CuPt-ordered GaP₀.₅As₀.₅
functional: WC
mean atomic volume: 22 Å^3/atom

ordered W₀.₅Mo₀.₅ [Cmmm]
functional: PBEsol+DMFT
maximum dynamically screened moment of a d shell in the paramagnetic state: 0.038 Bohr magnetons
instantaneous d-shell moment (maximum over sites): 1.728 Bohr magnetons
mass enhancement m*/m: 1.053

lanthanum palladium silicide LaPdSi [I4₁md]
functional: PET-OMat-S (machine-learned potential)
wavenumber of the lowest-lying optical phonon at the Brillouin zone centre (negative if imaginary): 67.50 cm^-1

Ca1 Cl2 N2 [C2/m]
functional: vdW-DF3-opt2
remark: without LO-TO splitting
highest Γ-point phonon frequency: 2358 cm^-1